We ran DD-r2SCAN on N on C's site next to O on C's site in 4H-SiC (space group P63mc) (on the hexagonal site of C and the hexagonal site of C, net spin 0 μB at charge +3 and 1 μB at charge +2) (remark: the pair isn't bound at some charges; such values missed their lab check) and found that its Franck–Condon shift dFC in charge state +3, from the geometry of charge state +2 is 1.20 eV and its Franck–Condon shift dFC in charge state +2, from the geometry of charge state +3 is 0.57 eV.
We ran HSE on Ti on Bi's site in rhombohedral Bi2Te3 (space group R-3m) (remark: unreliable, as a larger cell changes the relaxation energy greatly; this method missed its lab check on levels) and found that its relaxation energy for electron capture in charge state +1 is 0.20 eV and its average phonon energy ⟨ħω⟩ for electron trapping at a defect of charge +1 is 15 meV.
When arsenic incorporated on the oxygen sublattice (As_O) in sapphire (Al2O3) (net magnetization 0 μB (q = +3), 1 μB (q = +2), metastable geometry for q = +2) is calculated with HISS (remark: it has rearranged away from the named sites; one charge is never the lowest (negative U); such values missed their lab check), the Franck–Condon shift dFC in charge state +3, from the geometry of charge state +2 is 2.09 eV, the S (q = +3, from the q = +2 geometry) is 50, the effective phonon energy ħΩ in charge state +3, along the +3/+2 configuration coordinate is 37 meV, the Franck–Condon shift dFC in charge state +2, from the geometry of charge state +3 is 1.94 eV, the S (q = +2, from the q = +3 geometry) is 53 and the effective phonon energy ħΩ in charge state +2, along the +3/+2 configuration coordinate is 32 meV.
When silver incorporated on the tin sublattice (Ag_Sn) in rutile SnO2 (space group P4_2/mnm) (N↑ − N↓ equivalent to 0 μB at q = +1 and 1 μB at q = 0) is calculated with HSE (remark: such values missed their lab check), the Franck–Condon shift dFC in charge state +1, from the geometry of charge state 0 is 0.82 eV, the S (q = +1, from the q = 0 geometry) is 15, the effective phonon energy ħΩ in charge state +1, along the +1/0 configuration coordinate is 47 meV, the Franck–Condon shift dFC in charge state 0, from the geometry of charge state +1 is 0.90 eV, the S (q = 0, from the q = +1 geometry) is 17 and the effective phonon energy ħΩ in charge state 0, along the +1/0 configuration coordinate is 45 meV.
We ran HSE on the oxygen-aluminum pair (O_i–Al_Ga) in monoclinic ZnGaInO4 (space group P2/m) (cation-ordered structure, total magnetic moment 1 μB for q = +1 and 0 μB for q = 0) (remark: from an extrapolated curve; such values missed their lab check) and found that its Franck–Condon shift dFC in charge state +1, from the geometry of charge state 0 is 1.19 eV and its S (q = +1, from the q = 0 geometry) is 34.
We ran DD-r2SCAN on the zinc-indium pair (Zn_Si–In_Si) in Si (N↑ − N↓ equivalent to 1 μB at q = 0 and 0 μB at q = -1) (remark: depends on the cell's size; such values missed their lab check) and found that its Franck–Condon shift dFC in charge state 0, from the geometry of charge state -1 is 0.02 eV, its S (q = 0, from the q = -1 geometry) is 1.2, its effective phonon energy ħΩ in charge state 0, along the 0/-1 configuration coordinate is 21 meV, its Franck–Condon shift dFC in charge state -1, from the geometry of charge state 0 is 0.04 eV, its S (q = -1, from the q = 0 geometry) is 1.5 and its effective phonon energy ħΩ in charge state -1, along the 0/-1 configuration coordinate is 26 meV.
When Ba on Hf's site next to Ta on Hf's site in monoclinic HfO2 (space group P21/c) (net spin 1 μB at charge 0 and 0 μB at charge -1, in a metastable form at charge -1) is calculated with HISS (remark: one charge is never the lowest (negative U); such values missed their lab check), the Franck–Condon shift dFC in charge state 0, from the geometry of charge state -1 is 1.40 eV, the S (q = 0, from the q = -1 geometry) is 54, the effective phonon energy ħΩ in charge state 0, along the 0/-1 configuration coordinate is 22 meV, the Franck–Condon shift dFC in charge state -1, from the geometry of charge state 0 is 1.78 eV, the S (q = -1, from the q = 0 geometry) is 69 and the effective phonon energy ħΩ in charge state -1, along the 0/-1 configuration coordinate is 23 meV.
We ran HSE on Mg on C's site next to interstitial H in C (space group Fd-3m) (net spin 1 μB at charge 0 and 0 μB at charge -1) (remark: such values missed their lab check) and found that its Franck–Condon shift dFC in charge state 0, from the geometry of charge state -1 is 0.12 eV, its S (q = 0, from the q = -1 geometry) is 1.4, its effective phonon energy ħΩ in charge state 0, along the 0/-1 configuration coordinate is 87 meV, its Franck–Condon shift dFC in charge state -1, from the geometry of charge state 0 is 0.16 eV, its S (q = -1, from the q = 0 geometry) is 1.6 and its effective phonon energy ħΩ in charge state -1, along the 0/-1 configuration coordinate is 98 meV.
We ran r²SCAN on Zn on Ga's site next to a vacancy of Ga in zinc-blende GaAs (space group F-43m) (net spin 0 μB at charge -2 and 1 μB at charge -3) (remark: the same atoms are lower as another defect; the spin is unsure; the pair isn't bound at some charges; such values missed their lab check) and found that its Franck–Condon shift dFC in charge state -2, from the geometry of charge state -3 is 0.05 eV, its S (q = -2, from the q = -3 geometry) is 4.2, its effective phonon energy ħΩ in charge state -2, along the -2/-3 configuration coordinate is 9 meV, its Franck–Condon shift dFC in charge state -3, from the geometry of charge state -2 is 0.06 eV, its S (q = -3, from the q = -2 geometry) is 4.7 and its effective phonon energy ħΩ in charge state -3, along the -2/-3 configuration coordinate is 10 meV.
When nitrogen incorporated on the oxygen sublattice (N_O) in ordered Hf0.5Zr0.5O2 (space group Pc) (at an O site coordinated by 2 Hf and 2 Zr (mean distance 2.19 Å), magnetic moment 0 μB in charge state +5 and 1 μB in charge state +4, metastable configuration in charge state +5) is calculated with DD-r2SCAN (remark: it has rearranged away from the named sites; a lower electronic state was found; one charge is never the lowest (negative U); an unsure charge correction; a lower structure may be missing; such values missed their lab check), the Franck–Condon shift dFC in charge state +5, from the geometry of charge state +4 is 1.24 eV, the S (q = +5, from the q = +4 geometry) is 34, the effective phonon energy ħΩ in charge state +5, along the +5/+4 configuration coordinate is 31 meV, the Franck–Condon shift dFC in charge state +4, from the geometry of charge state +5 is 1.50 eV, the S (q = +4, from the q = +5 geometry) is 38 and the effective phonon energy ħΩ in charge state +4, along the +5/+4 configuration coordinate is 35 meV.
When zinc incorporated on the titanium sublattice (Zn_Ti) in anatase (TiO2) (N↑ − N↓ equivalent to 1 μB at q = -1 and 0 μB at q = -2) is calculated with DD-r2SCAN (remark: one charge is never the lowest (negative U); from an extrapolated curve; such values missed their lab check), the Franck–Condon shift dFC in charge state -1, from the geometry of charge state -2 is 1.34 eV and the S (q = -1, from the q = -2 geometry) is 31.
When phosphorus incorporated on the aluminum sublattice (P_Al) in AlN (N↑ − N↓ equivalent to 0 μB at q = 0 and 1 μB at q = -1) is calculated with r²SCAN (remark: one charge is never the lowest (negative U); such values missed their lab check), the Franck–Condon shift dFC in charge state 0, from the geometry of charge state -1 is 1.82 eV, the S (q = 0, from the q = -1 geometry) is 29, the effective phonon energy ħΩ in charge state 0, along the 0/-1 configuration coordinate is 59 meV, the effective phonon energy ħΩ in charge state -1, along the 0/-1 configuration coordinate is 37 meV and the free-to-bound emission linewidth at 0 K (hole capture in charge state -1) is 0.55 eV.
When interstitial N in monoclinic ZrO2 (space group P21/c) (net spin 1 μB at charge 0 and 0 μB at charge -1, in a metastable form at charge 0) is calculated with HISS (remark: one charge is never the lowest (negative U); such values missed their lab check), the Franck–Condon shift dFC in charge state 0, from the geometry of charge state -1 is 1.66 eV, the S (q = 0, from the q = -1 geometry) is 45, the effective phonon energy ħΩ in charge state 0, along the 0/-1 configuration coordinate is 33 meV, the Franck–Condon shift dFC in charge state -1, from the geometry of charge state 0 is 1.65 eV, the S (q = -1, from the q = 0 geometry) is 37 and the effective phonon energy ħΩ in charge state -1, along the 0/-1 configuration coordinate is 40 meV.
When the vacancy-tin pair (V_O–Sn_In) in bixbyite In2O3 (In site type: 6 × O at mean 2.19 Å, spin polarization 0 μB at q = +3 and 1 μB at q = +2) is calculated with HSE (remark: one charge is never the lowest (negative U); the pair isn't bound at some charges; from an extrapolated curve; such values missed their lab check), the Franck–Condon shift dFC in charge state +2, from the geometry of charge state +3 is 0.47 eV and the S (q = +2, from the q = +3 geometry) is 17.
When cobalt incorporated on the aluminum sublattice (Co_Al) in rhombohedral AlLaO3 (net magnetization 0 μB (q = 0), 1 μB (q = -1), metastable geometry for q = -1) is calculated with r²SCAN (remark: a lower electronic state was found; such values missed their lab check), the Franck–Condon shift dFC in charge state 0, from the geometry of charge state -1 is 1.17 eV, the S (q = 0, from the q = -1 geometry) is 22, the effective phonon energy ħΩ in charge state 0, along the 0/-1 configuration coordinate is 48 meV, the Franck–Condon shift dFC in charge state -1, from the geometry of charge state 0 is 1.21 eV, the S (q = -1, from the q = 0 geometry) is 23 and the effective phonon energy ħΩ in charge state -1, along the 0/-1 configuration coordinate is 47 meV.
When potassium incorporated on the boron sublattice (K_B) in zinc-blende BAs is calculated with HSE (remark: not converged with the cell's size; unreliable, as a larger cell changes the relaxation energy greatly), the relaxation energy for hole capture in charge state -1 is 0.20 eV and the mean phonon energy ħω for hole capture at q = -1 is 42 meV.
We ran DD-r2SCAN on Au on Mg's site in MgO (space group Fm-3m) (net spin 0 μB at charge +3 and 1 μB at charge +2) (remark: such values missed their lab check) and found that its Franck–Condon shift dFC in charge state +3, from the geometry of charge state +2 is 1.64 eV, its S (q = +3, from the q = +2 geometry) is 22, its effective phonon energy ħΩ in charge state +3, along the +3/+2 configuration coordinate is 72 meV, its Franck–Condon shift dFC in charge state +2, from the geometry of charge state +3 is 1.75 eV, its S (q = +2, from the q = +3 geometry) is 26 and its effective phonon energy ħΩ in charge state +2, along the +3/+2 configuration coordinate is 64 meV.
When the lithium-magnesium pair (Li_i–Mg_Si) in alpha-quartz SiO2 (space group P3_221) (net magnetization 1 μB (q = +2), 2 μB (q = +1), metastable geometry for q = +1) is calculated with DD-r2SCAN (remark: it has rearranged away from the named sites; the same atoms are lower as another defect; a lower electronic state was found; such values missed their lab check), the Franck–Condon shift dFC in charge state +2, from the geometry of charge state +1 is 1.56 eV and the Franck–Condon shift dFC in charge state +1, from the geometry of charge state +2 is 5.63 eV.
When rhenium incorporated on the cadmium sublattice (Re_Cd) in CdTe (net magnetization 4 μB (q = +1), 5 μB (q = 0), metastable geometry for q = +1) is calculated with r²SCAN (remark: such values missed their lab check), the Franck–Condon shift dFC in charge state +1, from the geometry of charge state 0 is 0.25 eV, the S (q = +1, from the q = 0 geometry) is 34, the effective phonon energy ħΩ in charge state +1, along the +1/0 configuration coordinate is 7 meV, the Franck–Condon shift dFC in charge state 0, from the geometry of charge state +1 is 0.29 eV, the S (q = 0, from the q = +1 geometry) is 38 and the effective phonon energy ħΩ in charge state 0, along the +1/0 configuration coordinate is 7 meV.
When iron incorporated on the yttrium sublattice (Fe_Y) in C-type Y2O3 (yttrium site having 6 oxygen neighbours, mean distance 2.28 Å, excess of spin-up over spin-down worth 4 μB at charge -1 and 3 μB at charge -2, charge -1 relaxed to a metastable form) is calculated with HISS (remark: from an extrapolated curve; such values missed their lab check), the Franck–Condon shift dFC in charge state -2, from the geometry of charge state -1 is 1.47 eV and the S (q = -2, from the q = -1 geometry) is 47.
We ran HSE on tin incorporated on the lanthanum sublattice (Sn_La) in hexagonal La2O3 (space group P-3m1) (N↑ − N↓ equivalent to 1 μB at q = 0 and 0 μB at q = -1) (remark: one charge is never the lowest (negative U); such values missed their lab check) and found that its Franck–Condon shift dFC in charge state 0, from the geometry of charge state -1 is 1.25 eV, its S (q = 0, from the q = -1 geometry) is 33, its effective phonon energy ħΩ in charge state 0, along the 0/-1 configuration coordinate is 34 meV, its Franck–Condon shift dFC in charge state -1, from the geometry of charge state 0 is 1.29 eV, its S (q = -1, from the q = 0 geometry) is 38 and its effective phonon energy ħΩ in charge state -1, along the 0/-1 configuration coordinate is 29 meV.
We ran DD-r2SCAN on a native oxygen interstitial (O_i) in ZnO (N↑ − N↓ equivalent to 1 μB at q = +1 and 0 μB at q = 0) (remark: such values missed their lab check) and found that its Franck–Condon shift dFC in charge state +1, from the geometry of charge state 0 is 1.05 eV, its S (q = +1, from the q = 0 geometry) is 31, its effective phonon energy ħΩ in charge state +1, along the +1/0 configuration coordinate is 30 meV, its Franck–Condon shift dFC in charge state 0, from the geometry of charge state +1 is 1.38 eV, its S (q = 0, from the q = +1 geometry) is 37 and its effective phonon energy ħΩ in charge state 0, along the +1/0 configuration coordinate is 35 meV.
We ran HISS on technetium incorporated on the germanium sublattice (Tc_Ge) in rutile GeO2 (space group P4_2/mnm) (N↑ − N↓ equivalent to 2 μB at q = +1 and 3 μB at q = 0) (remark: such values missed their lab check) and found that its Franck–Condon shift dFC in charge state +1, from the geometry of charge state 0 is 0.95 eV, its S (q = +1, from the q = 0 geometry) is 13, its effective phonon energy ħΩ in charge state +1, along the +1/0 configuration coordinate is 67 meV, its Franck–Condon shift dFC in charge state 0, from the geometry of charge state +1 is 1.02 eV, its S (q = 0, from the q = +1 geometry) is 14 and its effective phonon energy ħΩ in charge state 0, along the +1/0 configuration coordinate is 68 meV.
We ran r²SCAN on the carbon-boron pair (C_Si–B_Si) in β-Si3N4 (space group P6_3/m) (N↑ − N↓ equivalent to 1 μB at q = -2 and 0 μB at q = -3) (remark: the pair isn't bound at some charges; such values missed their lab check) and found that its Franck–Condon shift dFC in charge state -2, from the geometry of charge state -3 is 2.55 eV and its Franck–Condon shift dFC in charge state -3, from the geometry of charge state -2 is 1.75 eV.
When tantalum incorporated on the boron sublattice (Ta_B) in zinc-blende BP (space group F-43m) is calculated with DD-RSH-CAM (remark: a charge may not be stable; unreliable, as a larger cell changes the relaxation energy greatly), the relaxation energy for electron capture in charge state +1 is 0.43 eV.
When Sn on Ga's site next to a vacancy of O in β-Ga2O3 (space group C2/m) (on the Ga site with 4 O neighbours at a mean 1.84 Å and the O site with 3 Ga neighbours at a mean 1.91 Å, net spin 1 μB at charge +2 and 0 μB at charge +1, in a metastable form at charge +2) is calculated with r²SCAN (remark: one charge is never the lowest (negative U); the pair isn't bound at some charges; such values missed their lab check), the Franck–Condon shift dFC in charge state +2, from the geometry of charge state +1 is 0.76 eV, the S (q = +2, from the q = +1 geometry) is 25, the effective phonon energy ħΩ in charge state +2, along the +2/+1 configuration coordinate is 22 meV, the Franck–Condon shift dFC in charge state +1, from the geometry of charge state +2 is 0.91 eV, the S (q = +1, from the q = +2 geometry) is 28 and the effective phonon energy ħΩ in charge state +1, along the +2/+1 configuration coordinate is 25 meV.
When the vacancy-phosphorus pair (V_Ge–P_Ge) in Ge (N↑ − N↓ equivalent to 0 μB at q = -1 and 1 μB at q = -2) is calculated with DD-r2SCAN (remark: the spin is unsure; depends on the cell's size; such values missed their lab check), the Franck–Condon shift dFC in charge state -1, from the geometry of charge state -2 is 0.03 eV, the S (q = -1, from the q = -2 geometry) is 3.2, the effective phonon energy ħΩ in charge state -1, along the -1/-2 configuration coordinate is 9 meV, the Franck–Condon shift dFC in charge state -2, from the geometry of charge state -1 is 0.04 eV, the S (q = -2, from the q = -1 geometry) is 4.2 and the effective phonon energy ħΩ in charge state -2, along the -1/-2 configuration coordinate is 10 meV.